Formula  Symmetry  Theory  Remark  Result
MnIr3  P6_3/mmc, hexagonal  r²SCAN  -  E_form -0.20 eV per atom
hexagonal Mg2Ni  -  PBEsol+DMFT at 600 K with a fixed double counting  -  spectral weight on magnetic ions normalised to the total at the poorer edge of the DMFT energy gap, assigned 0 if there is no gap or a broad band sets it 0.00 %
Sm2PdO4  P2_1/c, monoclinic  r2SCANh  4f levels left out  computed smallest valence-to-conduction band separation at the same k-point 1.41 eV
FeCoSi  Pnma, orthorhombic  GGA-PBEsol  -  shear modulus 116 GPa; Young's modulus of elasticity 300 GPa